Computed values

Formula & Symmetry & Case & Functional & Remark & Result & measured \\
\hline
TiV & P-6m2 & - & PET-MAD-S 1.6 (machine-learned potential) & - & average volume per atom 15.6 A^3/atom & - \\
CdHgSe2 & P-4m2 & -3% biaxial strain in the (001) plane & DFT-PBE & - & cell parameter a 4.283 Å; c lattice constant 6.483 Å; ρ 6.577 g/cm^3; nearest-neighbor distance averaged over all atoms 2.680 Å; smallest first-neighbour distance of selenium 2.673 Å; longest Se–X distance (X = first-shell neighbor) 2.698 Å & - \\
Nb2HfN3 & C2/m & - & DFT (r2SCAN) & - & formation energy -1.39 eV atom⁻¹ & - \\
BaAl2ZrO6 & P4/mmm & - & DFT-PBEsol & - & conduction-band effective mass 0.58 m0 & - \\
Mn3Co6Ga2Ge & P-3m1 & - & DFT-PBE & doubtful & formation energy -0.25 eV atom⁻¹ & - \\
Cu2SeBr2 & Pmmm & - & DFT (LDA) & doubtful: it relaxed to a cell whose proportions differ from the given one's by over 8% & formation energy -0.20 eV atom⁻¹ & - \\
SnZnTe2 & - & two-dimensional crystal, -1.5% biaxial strain in its plane & LAK & doubtful & E_vac − E_VBM 5.83 eV & - \\
RhCo & P3m1 & +1.2% biaxial strain in the (0001) plane & DFT-PBE & - & D(E) averaged from about 0.2 eV below to about 0.2 eV above EF 1.308 states/eV per atom; avg. Fermi velocity vF 2.913 10⁵ m/s; spin polarization P close to the Fermi level -10.10 %; largest on-site spin moment 1.712 μ_B & - \\
Li3MoF6 & Fm-3m & at 15 GPa & rSCAN & - & magnetization M 0.30 Bohr magnetons per atom & - \\
KYSn2O6 & Amm2 & started as Cm & AM05 & - & energy relative to the Amm2 phase 0.00 meV per atom & - \\
cubic disilver oxide & - & - & HSE03 & - & theoretical band-gap energy 0.99 eV & band gap = 1.2 eV \\
W2MoO9 & Cmmm & -0.8% uniaxial strain along [001] & DFT-PBE & - & longest Mo–X distance (X = first-shell neighbor) 1.913 Å; mean lateral strain ε_lat 0.058 % & - \\
TiNbCN & P-6m2 & - & DFT-PBEsol & - & bulk modulus B 244 GPa & - \\
lithium bismuthate (LiBiO3) & C2/m & - & DFT-PBEsol & - & lowest ω_opt(Γ) (< 0 if imaginary) 79.00 cm^-1 & - \\
Ca2TiCrO6 & P4/mmm & at 8 GPa & PET-OMat-S (machine-learned potential) & - & average volume per atom 10.9 A^3/atom & - \\
Mo2SSe3 & P3m1 & +1.2% uniaxial strain along [0001] & DFT (r2SCAN) & - & theoretical minimum direct band gap 1.039 eV & - \\
ScZnGaO4 & R3m & - & hybrid DFT (HSE06) & - & theoretical band-gap energy 3.44 eV & - \\
Ba2AuGaH8 & P4mm & - & PBE+D3(BJ) & - & formation energy -0.14 eV atom⁻¹ & - \\
TaNb2C3 & Immm & on the lattice of TaNb2N3 & DFT-PBEsol & - & nearest-neighbor distance averaged over all atoms 2.183 Å; mean C-site bond distance (CN = 6) 2.191 Å & - \\
TiSnSe4 & - & two-dimensional crystal, +0.75% biaxial strain in its plane & DFT (LDA) & - & electron work function 5.83 eV & - \\
Mg2Ag3In3 & P-6m2 & -2.4% biaxial strain in the (0001) plane & DFT-PBE & - & cell parameter a 6.202 Å; c lattice constant 4.901 Å; ρ 7.290 g/cm^3; nearest-neighbor distance averaged over all atoms 3.024 Å; smallest first-neighbour distance of magnesium 3.001 Å; longest Mg–X distance (X = first-shell neighbor) 3.101 Å & - \\
CoSb2Se4 & - & two-dimensional crystal & DFT-PBE & - & D(E) averaged from about 0.2 eV below to about 0.2 eV above EF 0.394 states/eV per atom; largest on-site spin moment 0.904 μ_B & - \\
Zn2SeTe & R3m & - & DFT-PBEsol & - & cell parameter a 4.141 Å; c lattice constant 81.02 Å; ρ 5.586 g/cm^3; nearest-neighbor distance averaged over all atoms 2.499 Å; smallest first-neighbour distance of tellurium 2.580 Å; longest Te–X distance (X = first-shell neighbor) 2.628 Å & - \\
Y2GeSiO7 & Cm & -0.75% biaxial strain in the (010) plane & MACE-MPA-0 (machine-learned potential) & - & average volume per atom 13.9 A^3/atom & - \\
Ga4Al2N3As3 & P3m1 & - & rev-vdW-DF2 & - & theoretical band-gap energy 0.00 eV & - \\
cubic lanthanum aluminium oxide & - & +1.6% biaxial strain in the (001) plane & DFT-PBE & - & E(ε) − E(0) 5.621 meV per atom; average in-plane stress (tensile positive) 5.322 GPa & - \\
strontium hafnium oxide (SrHfO3) & Imma & +1.5% biaxial strain in the (001) plane & PET-MAD-S 1.6 (machine-learned potential) & - & E(ε) − E(0) 5.598 meV per atom; average in-plane stress (tensile positive) 4.301 GPa & - \\
ThPt2Si2 & P4/nmm & -3% biaxial strain in the (001) plane, other dimensions held & DFT (r2SCAN) & - & D(E) averaged from about 0.2 eV below to about 0.2 eV above EF 0.304 states/eV per atom; E(ε) − E(0) 42.63 meV per atom; average in-plane stress (tensile positive) -13.67 GPa & - \\
PbAl2ZrSe6 & I-42m & - & SevenNet-0 (machine-learned potential) & - & formation energy -0.66 eV atom⁻¹ & - \\
titanium(IV) oxide(B) & C2/m & - & PBEsol+U & - & hole eff. mass (directional harmonic avg.) 3.550 m0 & TiO2 (anatase, I41/amd): hole mass = 0.8 m_e \\
beta-trisilicon tetranitride & - & +0.5% biaxial strain in the (0001) plane & PBEsol+D3(BJ) & - & E(ε) − E(0) 0.902 meV per atom; average in-plane stress (tensile positive) 2.734 GPa & - \\
SrAuAs & P63/mmc & -3% biaxial strain in the (10-10) plane & vdW-DF-C09 & - & lowest ω_opt(Γ) (< 0 if imaginary) 29.97 cm^-1 & - \\